Simulation summary

When Bi1 Cu1 In6 (space group P4/mmm) is calculated with r2SCAN+SOC, the density of states within about 0.4 eV of the Fermi energy is 0.417 states/eV per atom.
We ran HISS on Cu7 Sc3 Zn2 (space group C2/m) and found that its density of states within about 0.4 eV of the Fermi energy is 0.467 states/eV per atom.